NH2-covered SiO2(101) in the α-cristobalite phase with an areal density of 4.9 NH2/nm², reaction NH2* + aniline → NHPh* + NH3, 10 Pa gas pressure, 1.63 nm² cell | transition-state theory on ωB97M-V//r2SCAN+rVV10 (remark: not checked against measurements; the slab has a lower form; the surface is metastable, as it has a lower form) | kB T² d ln k_des/dT for the gaseous product at 250 °C 0.30 eV | lg(k_des/s⁻¹) for gaseous product desorption, T = 250 °C 12.2